Compound  Symmetry  System  Theory  Work function Φ [eV]
Pt$_4$In  -  (100) surface slab, ~9 Å slab cut parallel to {310} of the cubic parent structure, with Pd occupying the outermost Pt sites  optB86b-vdW  4.91
CoAgCu$_2$(11$\bar{2}$0)  R3m, No. 160  thickness t = 5.2 Å  DFT (PBEsol)  4.42